Computed values

Within GGA-PBEsol, the Σ17 (410)[001] symmetric tilt grain boundary in fcc Cu (pulled along its normal at 0 K with the lateral lattice held, 54-site bicrystal 3.6 Å across at its narrowest with boundaries 12 Å apart, 450 eV cutoff, strain counted from the clean bicrystal's length, tension positive) (remark: not fully relaxed) is found to have a normal stress at 15% elongation of 11.0 GPa.